Crystal, Case, Functional, Hirshfeld charge on the B atom [e], Hirshfeld charge on the phenyl ligand [e], Hirshfeld charge on each Cl atom [e]
gaseous BPhCl2, name: dichloro(phenyl)borane, ωB97X-D3(BJ), 0.16, -0.02, -0.07